CH3CH2OH on Co(0001) was studied in rev-vdW-DF2 (remark: this method missed its lab check on binding energies), where its harmonic ΔG_ads at 200 °C, 10 Pa equals 0.56 eV, its harmonic ΔG_ads at 300 °C, 10 Pa equals 0.80 eV and its harmonic ΔG_ads at 400 °C, 10 Pa equals 1.03 eV.

Within r2SCAN+rVV10//rev-vdW-DF2, the reaction cyclo[C(CH)CCCHCH]* → CHCCHCHCC* on Si-terminated PtSi(011) (axes b < a < c) (remark: the same calculation in rev-vdW-DF2 missed its lab check) is found to have an activation barrier relative to the adsorbed reactant of 2.75 eV.

Within r2SCAN+rVV10, the polar Pca2₁ phase of ZrO2 with 6.25 cat.% Ge ((001) layer, -3% biaxial strain, one quasi-random Zr30Ge2O64 structure, lowest polarization-inversion path found with no constraint on the path, 32 formula units) (remark: not checked against measurements; the path passes a structure below both polar states) is found to have a ΔEsw (switching barrier) of 8.6 meV per formula unit.

Within HSE06+rVV10 on r2SCAN+rVV10 geometries, single In adatom on a free-standing h-BN monolayer containing a divacancy (remark: the same calculation in r2SCAN+rVV10 missed its lab check) is found to have an Eb at the lowest-energy site, relative to the free atom (positive = bound) of 5.20 eV, an energy of the transition state for crossing the sheet, with the free atom as zero of -4.81 eV, a most favourable site energy, adatom on the perfect sheet taken as zero of -4.89 eV and an energy of the penetration transition state referenced to the adatom on the pristine sheet of -4.51 eV.

Within DFT-HSE06, an O vacancy near the interface of SiO2 on the polar faces of GaN (1.2 Å into the amorphous SiO2 from interface 1, the Ga face, (0001), of GaN against SiO2, at a site bonded to 1 Ga + 1 Si) (remark: one site in one model; a metastable level; this method missed its lab check) is found to have a (+2/+1) charge transition level above the VBM of GaN of 2.62 eV, a CTL (+2/+1) depth below the GaN CBM of 0.59 eV, a (+2/+1) charge transition level above the VBM of amorphous SiO2 of 3.66 eV, an Ec − E(+2/+1), amorphous SiO2 of 3.81 eV, a (+1/0) charge transition level above the VBM of GaN of 2.04 eV and a CTL (+1/0) depth below the GaN CBM of 1.17 eV.

Within B3LYP-D4/C-PCM, Si–N bond cleavage by aqueous HF2⁻ in the silicon nitride cluster model SiF3-NHSi(OH)3 (3 extra explicit H2O, [etchant] = 1 M, associative pathway) (remark: this method missed its lab check; ωB97M-V's Si-N barriers are far below those from measured etch rates) is found to have a Gibbs free energy rise ΔG (25 °C, between the two barrier-defining points of ωB97M-V) of 21.9 kJ/mol.

Within DFT (LDA), TiO2 (rutile) ((100) film clamped to the lattice of IrO2, space group Pnn2, the ideal rutile cell's axes) (remark: not checked against measurements; undoped rutile TiO2 comes out much too soft) is found to have an avg. Ti polar shift ∥ a of 0.000 angstrom, a b component of the average Ti polar displacement of 0.000 angstrom and a mean Ti polar displacement along the c axis of 0.210 angstrom.

the gas-phase dissociation AlCl3(NH3) → AlCl2(NH3) + Cl was studied in ωB97M-V//ωB97X-D3(BJ) (remark: not checked against measurements), where its BDE(0 K) equals 5.45 eV.

Within DD-PBE0 on HSE06 geometries, the (V_Zn + V_Zn) complex in indium gallium zinc oxide (InGaZnO4) (P2/m) (Ga and Zn ordered in rows, charge -1, spin 1/2, about C1 symmetry, nucleus: In with 5 O at 2.09 to 2.18 Å, 3.23 Å from the atom with the most spin) is found to have a CQ(¹¹⁵In) of 273 MHz and a spin-up minus spin-down electron count in the atom's Voronoi cell of 0.002 electrons.

Within DFT-PBEsol, the point defect H_P in zinc-blende boron monophosphide (charge state 0, optimized geometry with off-center H) (remark: from a small supercell, whose images affect the defect strongly) is found to have an interatomic distance between H and the closest of the boron atoms neighboring it or its unrelaxed position of 1.19 angstrom, a longitudinal spring constant between hydrogen and its nearest boron atom among the neighbors of its relaxed and initial positions of 20.9 eV/Å², a d(H–B) for the 2nd–4th closest B neighboring H or its starting site of 2.54 angstrom, a H–B bond-stretching force constant (2nd to 4th closest B atoms among the neighbours of H and of its original site) of 0.4 eV/Å², a hydrogen–phosphorus separation (3 closest P atoms neighbouring H or its initial position) of 2.55 angstrom and a spring constant for stretching between hydrogen and each of the 3 closest phosphorus atoms adjacent to it or to its initial position of 1.2 eV/Å².

the silylation channel of the gas-phase WOCl4 + SiH2Cl2 reaction leading to WO(SiHCl2)Cl3 + HCl was studied in ωB97M-V//ωB97X-D3(BJ) (ωB97X-V for some structures) (remark: not checked against measurements), where its enthalpy of the singlet transition state relative to the separated reactants at 298 K equals 145.9 kJ/mol.

LuRuB2 (Pnma) (relaxed using the r2SCAN functional, b the shortest axis and c the longest) was studied in r2SCAN + Boltzmann transport with a constant mean free path (remark: not checked against measurements), where its transverse Lorentz-force magnetoresistance Δρ/ρ (mean over three axes, B × MFP = 100 T nm) equals 2.5 %, its transverse Lorentz-force magnetoresistance Δρ/ρ (mean over three axes, B × MFP = 1000 T nm) equals 64 %, its orbital Δρ/ρ (B ∥ I, three-axis average, Bℓ = 100 T nm) equals 1.3 % and its orbital Δρ/ρ (B ∥ I, three-axis average, Bℓ = 1000 T nm) equals 20 %.

the polar Pca2₁ phase of Hf0.5Zr0.5O2 with 6.25 cat.% Sc and compensating vacancies on 1.56% of O sites (no applied stress, one quasirandom Hf15Zr15Sc2O63 supercell, lowest-energy route found for polarity inversion of 32 f.u., path unconstrained) was studied in DFT-r2SCAN (remark: not checked against measurements; its saddle is one of uniform reversal), where its ΔEsw (switching barrier) equals 45.1 meV per formula unit.

Within r2SCAN+rVV10, the reaction [C5H7O2]* + Hf(NEtMe)4 → NEtMe* + [C5H7O2]Hf(NEtMe)3* (Hf(NEtMe)4 = tetrakis(ethylmethylamido)hafnium) at a full inhibitor layer of acetylacetone (enol) (bound by Hacac + OH* → C5H7O2* + H2O; 3.3 per nm²) on amorphous HfO2 with 6.7 OH per nm² (1.19 nm² cell) (remark: an unconfirmed saddle; one patch of a glass that a learned potential made) is found to have a q_Bader of the reacting O atom at the transition state of -1.28 e and a q_Bader of the reacting N atom at the transition state of -1.22 e.

gaseous AuF3⁺ (cation of: gold trifluoride) was studied in ωB97M-V//ωB97X-D3(BJ), where its lowest-energy spin multiplicity equals 2.

Within r2SCAN+rVV10, Hf0.5Zr0.5O2 in the antipolar Pbca structure with a cation-site Si doping level of 6.25% (in-plane lattice fixed to the polar phase's (001) plane at -2% biaxial strain, most stable orientation of this phase, one Hf15Zr15Si2O64 special quasirandom structure) is found to have a volume per cation site of 32.53 Å^3 and a mean of the two in-plane normal stresses (positive in tension) of -3.7 GPa.

Within r2SCAN+rVV10, the reaction Si-CH3 + HCl → Si-Cl + CH4 of one molecule with one Si-CH3 bond in porous organosilica glass (SiCOH) with Me/Si = 2/3 (simulation cell: Si27C18O45H54) (at one 1.84 Å bond picked for a low transition state, with the attacked Si bonded to O at 1.62, O at 1.62, O at 1.63 and C at 1.84 Å, and the leaving C to 3 H and 1 Si at angles of 111°, 111° and 112° to the bond) (remark: this method missed its lab check on reaction energies; the glass is a bond-switching model) is found to have an energy change on reaction (starting from the free gas and the empty glass, by-product lost to the gas phase, negative if energetically favoured) of -1.08 eV.

Within r2SCAN+rVV10//rev-vdW-DF2, the NH2 overlayer on NiSi(010) (mixed Ni/Si termination, b < a < c) (surface cell area 1.16 nm²) (remark: not checked against measurements; at best metastable in rev-vdW-DF2; lies above a mixture of thinner and denser layers in rev-vdW-DF2) is found to have an integral formation energy per adsorbate at 8.7 nm⁻², NH3(g)/H2(g) references of -0.73 eV.

The reaction BH3(g) → BH2* + H* (dissociative adsorption) at two neighbouring atoms of a step's edge (bare Si and bare Si) on Si(001)-(2×1) with SB steps lacking rebonded edge atoms and H passivation away from the reaction site (4.73 nm² surface cell) was studied in rev-vdW-DF2//r2SCAN+rVV10 (remark: not checked against measurements), where its precursor-state adsorption energy before reaction (negative = bound) equals -1.25 eV and its energy change on going from the separated reactants to the product equals -2.07 eV.

Within optB88-vdW//r2SCAN+rVV10, the reaction [C6H6N]* + WF6 → F* + [C6H6N]WF5 at a full inhibitor layer of aniline (bound by aniline + OH* → C6H6N* + H2O; 4.5 per nm²) on amorphous Al2O3 with 7.2 OH per 100 Å² of surface (1.11 nm² supercell) (remark: not checked against measurements; one patch of a glass that a learned potential made; the slab has a lower form) is found to have a ΔE_rxn (separated reactants → separated products) of 0.86 eV.

trisilicon tetranitride (Si3N4) (P6_3/m) (β-Si3N4 type, [0001] tension, other stress components relaxed) was studied in DFT-PBEsol, where its true stress at 1% elongation equals 4.75 GPa, its true stress at 2.5% elongation equals 11.5 GPa, its true stress at 5% elongation equals 21.4 GPa, its true stress at 7.5% elongation equals 30.0 GPa, its true stress at 10% elongation equals 37.1 GPa and its true stress at 12.5% elongation equals 42.8 GPa.

Within r2SCAN-D4/SMD//B3LYP-D4, the aqueous reaction Si(NH2)(OSiH3)3 + H2O → Si(OH)(NH2)(OSiH3)2 + SiH3(OH) (undissociated molecules at 1 mol/L in pure water, no explicit solvent) (remark: checked against only a few measurements) is found to have a Gibbs free energy of reaction at 25 °C of 4.0 kJ/mol.

polar Pca2₁ Hf0.5Zr0.5O2 with cation-site fractions of 3.12% Al and 3.12% Ta (σ = 0, Hf15Zr15AlTaO64 SQS (one configuration), monodomain, direction 1 = longest axis, direction 3 = +P defined from the fluorite structure) was studied in r2SCAN+rVV10 (remark: not checked against measurements), where its piezoelectric tensor element e33 equals -1.61 C/m², its piezoelectric tensor element e31 equals -2.03 C/m², its piezoelectric tensor element e32 equals -1.77 C/m², its piezoelectric tensor element e15 equals -0.33 C/m² and its piezoelectric tensor element e24 equals 0.69 C/m².

Within DFT-HSE06, interstitial H near the interfaces of HfO2 over SiO2 on Si(110) (2.3 Å into the amorphous HfO2 from interface 3, the second interface of SiO2 with HfO2, bonded to 1 O at charge +1, bonded to 3 Hf at charge -1) (remark: one site in one model) is found to have a net spin moment of the cell at charge -1 of 0.00 μB, a length of the shortest bond formed by the H atom, with Hf, charge state -1 of 2.011 angstrom and a Q(H) from IAO analysis, charge state -1 of -0.27 e.